Compound, System, Functional, Remark, Si 2p BE shift vs. the same atom without the defect [eV], Initial-state contribution to the Si 2p core-level shift relative to the same atom without the defect [eV], Final-state (screening) contribution to the Si 2p binding energy shift relative to the same atom in the defect-free structure [eV]
SiO2 on (001) silicon (model 3), "Si atom (bonded to 1 H at 1.47 Å, 2 O at 1.62 to 1.76 Å and 1 Si at 2.31 Å; bonded to the added H; 0.2 Å into the Si from the interface) at interstitial H (charge +1; 0.5 Å into the amorphous SiO2 from the interface) in a stack", PBEsol ΔSCF on HSE06 geometries, atoms' shifts narrowly missed their lab check; one small model of the interface; includes a wider rearrangement of the stack; the frozen core made Si's shifts 12% too large in test molecules, 0.50, 0.64, -0.14